Calculations on C5Pb2Si3 [C2] with GGA-PBE yield a lattice parameter a of 10.46 Å, a b lattice parameter of 4.751 Å, a unit-cell parameter c of 7.418 Å, a density ρ of 7.021 g/cm³, a ⟨dNN⟩ of 1.974 Å and an angle β between the conventional lattice vectors a and c of 134.2 deg. With GGA-PBEsol, we obtain for C2SiW [R3m] (+0.75% [0001] uniaxial strain) a lattice parameter a of 3.084 Å, a unit-cell parameter c of 16.87 Å, a density ρ of 8.457 g/cm³, a ⟨dNN⟩ of 1.930 Å, a shortest bond length from W to its first coordination sphere of 2.025 Å and a maximum distance from W to its first-shell neighbors of 2.137 Å.